| compound | case | functional | remark | result |
|---|---|---|---|---|
| Ru(cyclo[C(CH2CH2)CHCHCHCH])(EtCp) adsorbed on Al/Ru-terminated RuAl(110) | - | rev-vdW-DF2 | an adsorbate's ring lies on the surface, and has nearly left its metal | shortest bond from adsorbate Ru to surface Ru 2.45 Å; shortest bond from adsorbate Ru to surface Al 2.61 Å; shortest bond from adsorbate C to surface Ru 2.13 Å; shortest bond from adsorbate H to surface Ru 1.77 Å; shortest bond from adsorbate C to surface Al 2.38 Å; longest Ru-C bond length within the adsorbate 2.32 Å |
| RuO4 adsorbed on Ru/Si-terminated CsCl-type RuSi(110) precovered with 4.1 N(CH3)2 per nm² | supercell area of 0.97 nm² | rev-vdW-DF2 | the surface itself rearranges; the layer rearranges into a higher form than its reference, and a lower one may exist; an adsorbed state may be short-lived | shortest bond from adsorbate Ru to surface Ru 2.38 Å; shortest bond from adsorbate Ru to surface Si 2.92 Å; shortest bond from adsorbate O to surface Si 1.67 Å; shortest bond from adsorbate O to surface Ru 2.07 Å; longest Ru-O bond length within the adsorbate 2.23 Å |